| crystal | symmetry | system | method | b* | chroma | integrated solar absorptance A_sol of an optically flat surface [%] | luminous transmittance in daylight (10 nm film) [%] | spectral width of the hyperbolic region [eV] | reflectance contrast between polarisations at 633 nm [points] |
|---|---|---|---|---|---|---|---|---|---|
| K2Cd17 intermetallic | R-3m, #166 | wavelength: 633, thickness: 10 | DFT-PBEsol | 1 | 1 | 17 | 24 | 0.00 | 2 |